formula & space group & method & result \\
\hline
beta-magnesium molybdate(110) & - & r²SCAN & valence band maximum below the vacuum level 7.16 eV \\
Sc2Ir2B & C2/m & PET-MAD, harmonic, on a structure that the potential relaxed and DFT didn't & frequency of the softest zone-centre optic mode with a machine-learning interatomic potential (negative when imaginary) 58 cm⁻¹; ML-potential frequency of the top Gamma-point phonon excluding the LO shift 655 cm⁻¹; lowest phonon frequency at cell-doubling wavevectors from a machine-learning potential (negative if imaginary) 26 cm⁻¹; imaginary soft-mode frequency from an ML potential (most negative value, 0 if none) 0 cm⁻¹; maximum phonon frequency (machine-learning potential) 698 cm⁻¹; ⟨ω$_{ph}$⟩ (ML potential) 249 cm⁻¹ \\